a-HfO2 on a-InGaZn4O7, O atom (bonded to 3 Hf at 1.96 to 2.17 Å; 3.1 Å from the defect's centre; 5.8 Å into the amorphous HfO2 from the other interface) at an O vacancy (charge +2; 3.7 Å into the amorphous HfO2 from the interface) in a stack by PBEsol ΔSCF on HSE06 geometries (remark: atoms' shifts narrowly missed their lab check; one small model of the interface; includes a wider rearrangement of the stack; atoms move off their sites; the defect has rebonded away from its first site) → core-level O 1s binding-energy shift (relative to the mean line inside the amorphous HfO2 without the defect) 0.12 eV, initial-state part of the O 1s shift (relative to the mean line inside the amorphous HfO2 without the defect) 0.05 eV, final-state (screening) part of the O 1s shift (relative to the mean line inside the amorphous HfO2 without the defect) 0.07 eV
initially bare W(110), then modified (added Cl: 7.1 per nm²), recoil ejection of WCl2 from the surface, kick along the outward normal to the group WCl2 as a whole with ligands that it shared with its neighbours, which has 10 W-W and 4 Cl-W bonds to the surface and whose W lies 1.93 Å below the highest atom, 0.85 nm² cell at 0 K, one trajectory after a recoil of 11.87 eV by r2SCAN molecular dynamics → force pulling the WCl2 back (at 207.97 fs) 1.14 eV/Å, force pulling the WCl2 back (at 283.88 fs) 0.39 eV/Å